ZrTiPd₂Si₄ (Pm) / r2SCAN+rVV10 / density of states within about 0.2 eV of the Fermi level: 0.382 states/eV per atom